r2SCAN+rVV10 gives GdInI in P-3m1 an energy offset ΔE to the next same-spin valence band of 0.19 eV.
r²SCAN predicts that Ba2BiCmO6 in P21/c has an energy offset ΔE to the next same-spin valence band of 0.00 eV.
r2SCAN+U predicts that CoSO4 in Cmcm has an energy offset ΔE to the next same-spin valence band of 0.00 eV.
r2SCAN+U gives K3Cr(OH)6 in R-3c an energy offset ΔE to the next same-spin valence band of 0.00 eV.
r2SCAN+U predicts that Li4CrOsO6 in C2 has an energy offset ΔE to the next same-spin valence band of 0.07 eV.
r²SCAN gives K2ReF6 in P42/mnm an energy offset ΔE to the next same-spin valence band of 0.00 eV.
r2SCAN+U gives BaMnF6 in Fm-3m an energy offset ΔE to the next same-spin valence band of 0.00 eV.
r2SCAN+rVV10 gives C16H14CuN8 in P21/c an energy offset ΔE to the next same-spin valence band of 0.00 eV and an energy distance to the opposite-spin VBM of 0.15 eV.